First-principles data

InAlBSb3 in Cm, Cm order with 57% unlike pairs by GGA-PBEsol -> energy relative to the Cm order with 71% unlike pairs 6.209 meV/atom
monoclinic InHgAgTe3 in Cm, monoclinic, Cm site ordering, fraction of unlike pairs = 57% by GGA-PBEsol -> energy relative to the Cm order with 71% unlike pairs 11.51 meV/atom
monoclinic AlZnAgSe3 in Cc, monoclinic by HSE -> energy relative to the Cm order with 71% unlike pairs -2.542 meV/atom
monoclinic GaCuBeSe3 in Cc, monoclinic by r²SCAN -> energy relative to the Cm order with 71% unlike pairs -0.636 meV/atom
monoclinic AlAgMgSe3 in Cm, monoclinic, Cm site ordering, fraction of unlike pairs = 57% by GGA-PBEsol (remark: doubtful: it relaxed to a cell whose proportions differ from the given one's by over 8%) -> energy relative to the Cm order with 71% unlike pairs 56.14 meV/atom
AgCdInSe3 in Cm, Cm order with 57% unlike pairs by LDA (remark: doubtful: it includes the strain energy of another functional's geometry) -> energy relative to the Cm order with 71% unlike pairs 3.365 meV/atom